First-principles data

| Compound | Space group | Method | Heat of formation [eV per atom] |
|---|---|---|---|
| FePtF6 | R-3 | DFT-PBEsol | -1.61 |